[r2SCAN-L] FeRuScTa(110) surface in F-43m, cubic, 4.4 Å film: average DOS within approximately ±0.2 eV of the Fermi level = 1.141 states/eV per atom
[DFT (PBEsol)] CoIrW2 in P4/mmm, tetragonal, neutral antisite iridium on the tungsten sublattice, 32-atom cell, from the pure elements: E_f = -0.10 eV
[DFT (PBEsol)] MoRu2Ti3(110) surface in P4/mmm, tetragonal, 8.7 Å film: average DOS within approximately ±0.2 eV of the Fermi level = 0.948 states/eV per atom
[r2SCAN meta-GGA] Hf2NZr in Cmmm, orthorhombic: average DOS within approximately ±0.2 eV of the Fermi level = 0.420 states/eV per atom, mean carrier speed at the Fermi energy = 4.301 10⁵ m/s
[DFT (PBEsol)] Al4NbNi2Ta(010) surface in Cm, monoclinic, 7.5 Å film: average DOS within approximately ±0.2 eV of the Fermi level = 0.768 states/eV per atom
[HSE06 hybrid DFT] NiSiTa(10-11) surface in R-3m, rhombohedral, 13.2 Å film: work function Φ = 4.78 eV
[DFT-LDA] CaCu2O3 in Pmmn, orthorhombic, zirconium substitutional on calcium, 1 in 8 (remark: doubtful: it includes the strain energy of another functional's geometry): substitutional energy = -2.06 eV
[r2SCAN meta-GGA] B4CoFe7 in Amm2, orthorhombic, chromium substitutional on iron (site 2 of 5), 1 in 21: length of lattice vector a = 7.191 angstrom, b-axis lattice constant = 4.220 angstrom, c-axis lattice parameter = 7.189 angstrom, doped-site bond distance d_avg, averaged over the 15 nearest neighbours = 2.493 angstrom, relative change in mean atomic volume = 0.190 %
[r2SCAN meta-GGA] AlCa6FeO2 in Fm-3m, cubic (remark: doubtful): total magnetic moment per atom = 0.33 μB per atom
[r2SCAN meta-GGA] WPt9Cu2 in P4/mmm, Co substituting for Cu, 1 in 8 (remark: doubtful: two programs disagree under PBEsol): average DOS within approximately ±0.4 eV of the Fermi level = 0.846 states/eV per atom, total magnetic moment per cell = 3.584 μB, max. atomic spin moment ms = 2.374 μB
[r2SCAN meta-GGA] CrPd9Au2 in P4/mmm, Zn substituting for Au, 1 in 4 (remark: not the ground state): length of lattice vector a = 3.917 angstrom, c-axis lattice parameter = 11.81 angstrom, doped-site bond distance d_avg, averaged over the 12 nearest neighbours = 2.764 angstrom, relative change in mean atomic volume = -1.042 %
[DFT (PBEsol)] FeMoV2 in Fm-3m, cubic, manganese substitutional on iron, 1 in 8: average DOS within approximately ±0.4 eV of the Fermi level = 0.683 states/eV per atom
[DFT (PBEsol)] Nb4Ir5Zn in P4/mmm: formation energy from the elements = -0.48 eV atom⁻¹
[DFT (PBEsol)] zinc-blende BP in F-43m, Mn substituting for B, 1 in 27: substitutional energy = 2.81 eV
[HSE06 hybrid DFT] RhV15 in Pm-3m, cubic, titanium substitutional on vanadium (site 4 of 4), 1 in 30 (remark: doubtful: the cells may differ in a second way, such as a distortion that only some of them made, so their differences needn't come from the stated change): substitutional energy = 0.18 eV
[HSE06+D3] MoS6WZr in Cm, monoclinic: mean atomic volume = 19.3 A^3/atom
[r2SCAN+rVV10] CsSSe2V(010) surface in P-1, triclinic, 13.1 Å film: ionization energy = 3.42 eV
[r2SCAN meta-GGA] chalcopyrite GeMgP2, copper substitutional on magnesium, 1 in 10: length of lattice vector a = 5.732 angstrom, c-axis lattice parameter = 10.57 angstrom, doped-site bond distance d_avg, averaged over the 4 nearest neighbours = 2.331 angstrom, relative change in mean atomic volume = -1.630 %
[r2SCAN meta-GGA] Ge2Nb3(100) surface in P4/mbm, tetragonal, 3.4 Å film: mean nearest-neighbour (NN) spacing = 2.706 angstrom, z_max − z_min of the slab's atomic positions = 2.275 angstrom, separation of the closest pair of atoms = 2.678 angstrom
[PET-OMat-S (machine-learned potential)] Mg2Pd3Sn in P-3m1: mean atomic volume = 16.9 A^3/atom
[PBEsol+DMFT] CrMo2CN2 in P-6m2: largest local d moment surviving at long times in the paramagnet = 0.843 μB, max. d-shell μ_inst = 2.102 μB, mass enhancement m*/m = 1.578
[r2SCAN+D3(BJ)] CaSb2O4 in C2/m, sheet, 2 layers: average electron effective mass = 0.71 m₀
[DFT (PBEsol)] LuRhSn in P-62m, (10-10) surface, 19.5 Å film: surface formation energy = 1.57 J m⁻²
[r2SCAN meta-GGA] Cs3RbTl2Cl10 in Pmm2: average electron effective mass = 0.68 m₀
[rev-vdW-DF2] gupeiite (Fe3Si), platinum substitutional on silicon, 1 in 8 (remark: doubtful: it includes the strain energy of another functional's geometry): substitutional energy = 1.90 eV
[r2SCAN meta-GGA] B5GaP6 in Cm, monoclinic, neutral antisite boron on the phosphorus sublattice (site 2 of 6), 24-atom cell: calculated widest DOS gap near the Fermi level EF = 0.328 eV, calculated gap between the highest occupied and lowest unoccupied levels = 0.000 eV
[PBEsol+D3] Na5HCl4 in R-3m, (11-20) surface, 7.8 Å film (remark: doubtful: it includes the strain energy of another functional's geometry): surface formation energy = 0.53 J m⁻²
[HSE12] MoTaW4 in P2_1/m, monoclinic: average DOS within approximately ±0.4 eV of the Fermi level = 0.286 states/eV per atom
[r2SCAN meta-GGA] Cl6K2Mn in Fm-3m, cubic, fluorine substitutional on chlorine, 1 in 24: length of lattice vector a = 9.644 angstrom, avg. dopant–NN distance = 1.815 angstrom, relative change in mean atomic volume = -0.926 %
[DFT (PBEsol)] CoMo2W2(010) surface in Cm, monoclinic, 4.7 Å film: total magnetic moment per atom = 0.08 μB per atom
[r2SCAN meta-GGA] AlAu2Zn2 in P2/c, monoclinic, neutral antisite aluminum on the zinc sublattice (12-fold site), 30-atom cell, from the pure elements: E_f = -0.40 eV
[PET-OMat-S (machine-learned potential)] MgSe2SiTe2Tl2 in C2, monoclinic: formation energy from the elements = -0.53 eV atom⁻¹